Task: estimate the rev-vdW-DF2 result for solid Sn(S2CNEt2)2(Me)2 (molecular solid crystallizing in C2/c, primitive cell containing 6 formula units) (remark: this method missed its lab check on differences between like compounds; probably too high, as the crystal has no thermal expansion or disorder).
Answer: S_gas − S_solid at 298 K and 1 bar 253 J/(mol K)